Calculated properties

Formula & Symmetry & Case & Functional & Δz of surface O (positive away from the slab center) [angstrom] \\
\hline
CaCr2O4 & Pnma & (001) surface, ending in O over CaO & r2SCAN+U & -0.13 \\